crystal; symmetry; method; electrons per atom (filled shells, Ba 5p); band centre from the Fermi level (filled shells, Ba 5p) [eV]; electrons per atom (filled shells, Bi 6s); band centre from the Fermi level (filled shells, Bi 6s) [eV]; electrons per atom (filled shells, Bi 6p); band centre from the Fermi level (filled shells, Bi 6p) [eV]
Ba4SrBi3O12; Im-3m, cubic; r²SCAN; 5.9; -13.09; 1.1; -10.13; 1.1; -5.55